TiZr2S3Se3 in R3, #146, +0.5% [11-20] uniaxial strain by vdW-DF3-opt2 -> calculated direct gap E_g,dir 0.661 eV